With r2SCAN+rVV10, we obtain for the etch step (*O)SiF(CH3)2 + HF(g) → *OH + SiF2(CH3)2(g) (HF breaking the last Si-O back bond) on (101) surface of α-cristobalite SiO2 with a single-silanol density of 4.9 nm⁻² (simulation box with 1.63 nm² in-plane area) a position of the slab's highest occupied electronic level after the step and loss of any gaseous product (vacuum level set to zero) of -8.30 eV, a vacuum-referenced energy of the slab's lowest unoccupied state after reaction and desorption of any volatile product of -1.59 eV and an outward surface dipole change per cell from before to after the step, with any gas-phase product removed of -0.31 e Å.